First-principles data

Task: estimate the r2SCAN+rVV10 result for AlKTe2 in I4/mcm.
Answer: density 4.21 g/cm³ and cohesive energy 3.37 eV/atom